compound	symmetry	method	volume [Å3/atom]
InGa3S4Te2	P1	DFT-HSE06	27
LaPt3P	P4mm	DFT (LDA)	18